Simulation summary

Q: What does DFT (r2SCAN) give for HfO(SO4) (hafnium oxysulfate) in Pnma, no. 62?
A: The electron density-of-states effective mass is 1.7 m_0, the conduction band effective density of states N_c at 300 K is 5.7e+19 per cm³, the splitting between the lowest and second-lowest conduction bands is 0.00 eV, the hole effective mass m_h* is 1.8 m_0, the effective hole mass for density of states calculations is 7.8 m_0 and the effective DOS N_v (T = 300 K) is 5.5e+20 per cm³.